{"formula": "GB diffusion of Ti in the Σ5 (310)[001] symmetric tilt GB of fcc Al", "xc": "GGA-PBEsol", "remark": "the same calculation in r2SCAN missed its lab check", "segregation energy, E_seg, with respect to the most stable bulk site in Al (negative for attraction) [eV]": -0.06}